Calculated properties

Crystal, Space group, Case, Theory, Result
CdZn2O3, #36, -, DD-r2SCANH with spin-orbit coupling, "smallest vertical gap relative to the band gap E_g, both from DD-r2SCANH 0.00 eV"
Hg27S26Br, #216, -, "r2SCAN, harmonic", lowest optical phonon frequency ω_opt(Γ) in r2SCAN (< 0 if imaginary) 18 cm⁻¹; highest Γ-point phonon frequency without LO-TO splitting (r2SCAN) 280 cm⁻¹; r²SCAN maximum phonon frequency ω_max 294 cm⁻¹
PtAlO2, #166, -, "RPA on RPBE's orbitals, for r2SCAN's lowest face", γ_RPA 1.55 J/m^2
dolomite-type CaSn(BO3)2, -, "face: (1 0 4), atoms: as cut", a search for surface states (r2SCAN), calculated total in-gap energy width of surface states 3.06 eV; calculated band gap narrowing due to occupied surface states 1.41 eV; calculated intrusion of empty surface bands into the bulk gap 1.66 eV
Co5Al4Si (105) surface, #123, -, r2SCAN, electron work function 4.87 eV
NbAu2 (11-20) surface, #191, -, r2SCAN, surface energy σ 1.90 J/m^2
PdAu (02-21) surface, #166, -, RPBE, surface energy σ 0.94 J/m^2
B11 TiCu, -, -, r2SCAN, particle elongation (Gibbs–Wulff construction) 1; flatness of the equilibrium crystal shape 1.01; surface area fraction of the dominant form on the equilibrium crystal shape 32 %; area-weighted mean surface energy from the Wulff construction 2.14 J/m^2; formation energy of a 5 nm nanoparticle 0.094 eV atom⁻¹; sphericity of the Wulff shape 0.95